Simulation summary

We ran DFT-r2SCAN on tetragonal manganese rhodium sulfide (MnRh5S) (space group P4/mmm) (remark: metallic, and in good metals electrons carry most of the heat) and found that its K/G is 2.31, its speed of sound (longitudinal) is 5.79 km/s, its transverse elastic wave velocity v_t is 3.03 km/s, its Debye-averaged speed of sound is 3.39 km/s, its Debye temperature θ_D is 419 K and its minimum lattice thermal conductivity κ_min is 1.1 W/mK.
We ran DFT-r2SCAN on hexagonal yttrium cobalt phosphide (YCoP) (space group P63/mmc) and found that its calculated band gap is 0.00 eV.
When FrLuMnSe3 (space group Cmcm) is calculated with r2SCAN+rVV10, the largest spin magnetic moment in an atom-centered sphere is 4.12 Bohr magnetons.
When tetragonal magnesium germanide (Mg5Ge3) (space group I4/mcm) is calculated with DFT-r2SCAN, the ħω_p is 3.36 eV, the √⟨v_F²⟩ is 5.35 ×10⁵ m/s, the ρλ is 24.9 ×10⁻¹⁶ Ω m², the smallest intraband plasma frequency is 2.57 eV, the plasma frequency along the direction where it is highest is 3.70 eV and the resistivity–mean free path product along the best axis is 21.0 ×10⁻¹⁶ Ω m².